1. Bi2Ta3V3S12 (Amm2): HSE06 calculated E_g^dir 0.46 eV, crystal density 6.09 g/cm3, energy above the convex hull of competing phases 101 meV per atom